Calculated properties

| compound | functional | remark | thermochemical threshold energy at 0 K [eV] |
|---|---|---|---|
| gas-phase dissociative ionization e⁻ + InMe(OMe) → In(OMe)⁺ + CH3 + 2 e⁻ | r2SCAN-D4//ωB97X-D3(BJ) | not checked against measurements | 8.88 |